DFT results

With DD-RSH-CAM with spin-orbit coupling, we obtain for monoclinic TlBiCl6 (C2/m) a calculated difference between the lowest direct and fundamental band gaps (E_dir − E_g) in DD-RSH-CAM of 0.32 eV.